Within r2SCAN, intermetallic MoCoGa (I4mm) is found to have a density of states within about 0.2 eV of the Fermi level of 0.558 states/eV per atom, a mean Fermi velocity of 3.846 10⁵ m/s, a spin polarisation near the Fermi level of 3.55 % and a largest spin moment on one atom of 0.935 μB.

Within r²SCAN+D3(BJ), a neutral S vacancy (Vac_S) (site 1 of 7) in S7 Se1 V1 W3 (Pm) (supercell size: 24 atoms, reference: pure elements) is found to have a formation energy of 3.34 eV.

A two-dimensional crystal of Rh1 S3 Sb1 (P2₁/m) (2 monolayers) was studied in HSE06+D3(BJ), where its electron affinity equals 4.54 eV.

Within HSE06, the (101) surface of intermetallic V₅Pt₄Ni (P4/mmm) (10.5 Å slab) is found to have a density of states within about 0.2 eV of the Fermi level of 0.657 states/eV per atom.